Q: What does GGA-PBEsol give for a neutral gallium vacancy defect (VGa) in strontium digallide (SrGa$_2$) [P6/mmm] (24-atom simulation cell)?
A: The mean outward shift of the defect site's first shell of neighbours is 0.058 Å and the largest shift of a host atom is 0.058 Å.

Q: What does LDA give for Nb substituting for W in WMoTe4 [P-3m1] (1 in 6) (remark: doubtful)?
A: The net spin moment of the cell is 0.430 μB and the largest spin moment on one atom is 0.093 μB.

Task: estimate the PBE+D3(BJ) result for ordered InSe$_{0.75}$S$_{0.25}$ [Pm].
Answer: bulk modulus 28 GPa

Task: estimate the GGA-PBE result for selenium substituting for phosphorus (SeP) (site 5 of 6) in a sheet of ordered Ge$_{0.5}$Si$_{0.5}$P (Se doping level: 5.56%).
Answer: height between the outermost atoms 4.867 Å, mean distance from the doped site to its 3 nearest neighbours 2.487 Å and change in area per atom 0.929 %